{"compound": "near-interfacial V_O defect containing 2 added H atoms, a-La2O3 on a-SiO2", "system": "1.8 Å from interface 1 on the amorphous La2O3 side", "method": "TASK", "remark": "one site in one model; includes a wider rearrangement of the stack; the same calculation in HSE06 missed its lab check", "+2/0 trap level above the valence band edge of amorphous La2O3 [eV]": 2.82}